{"compound": "RuPdAs", "space_group": "F-43m", "method": "MS0", "density of states N(E) averaged over approximately E_F ± 0.4 eV [states/eV per atom]": 0.452}
{"compound": "ScAg2Zn", "space_group": "Cmcm", "system": "(0 0 1) slab, 9.2 Å film", "method": "SG4", "vacuum work function [eV]": 4.1}
{"compound": "NbPt5Pd2", "space_group": "I4/mmm", "system": "neutral platinum antisite on the niobium site, 32-atom cell", "method": "r2SCAN", "average outward breathing displacement of the defect's nearest neighbours [angstrom]": 0.030, "max. displacement of host atoms [angstrom]": 0.044}
{"compound": "La2Pd6Zn", "space_group": "P-3m1", "system": "neutral missing palladium atom, 27-atom cell, from the pure elements", "method": "r²SCAN+SOC", "remark": "doubtful: it includes the strain energy of another functional's geometry", "ΔE_f [eV]": 1.5}
{"compound": "Ti2WNi", "space_group": "Fm-3m", "system": "Hf substituting for Ti, 1 in 16", "method": "r2SCAN", "cell length a [angstrom]": 6.170, "average distance from the dopant site to its 8 nearest neighbors [angstrom]": 2.713, "ΔV/V (per-atom volumes) [%]": 1.143}
{"compound": "barite-type SrSO4", "method": "HSE06", "computed widest band gap in the vicinity of the Fermi level [eV]": 8.027, "computed occupied-unoccupied gap [eV]": 8.027}
{"compound": "VNbO4", "space_group": "I41/a", "system": "(001) surface, 5.1 Å film", "method": "BEEF-vdW", "remark": "doubtful: it includes the strain energy of another functional's geometry", "surface energy [J m-2]": 0.3}
{"compound": "Sr2Pd2Bi3", "space_group": "C2/m", "system": "(1 0 0) slab, 10.6 Å film", "method": "r²SCAN+SOC", "remark": "doubtful: it includes the strain energy of another functional's geometry", "surface energy [J m-2]": 0.4}
{"compound": "ordered Si0.25Ge0.75O2", "space_group": "P-4", "method": "HSE06", "median optical excitation energy [eV]": 13.62, "mixing enthalpy with respect to I-42d SiO2 and I-42d GeO2 [meV per atom]": 7.960}
{"compound": "Nb5Te4", "space_group": "I4/m", "method": "r2SCAN", "bulk modulus K [GPa]": 85}
{"compound": "Tl2CuAsO4", "space_group": "P21", "system": "neutral missing thallium atom (4-fold site), 32-atom cell", "method": "PBEsol", "maximum site-projected spin moment [μB]": 0.177}
{"compound": "Mg2LaZn4", "space_group": "I4/mmm", "system": "(1 0 0) slab, 6.9 Å film", "method": "r2SCAN", "remark": "doubtful", "density of states N(E) averaged over approximately E_F ± 0.2 eV [states/eV per atom]": 0.763}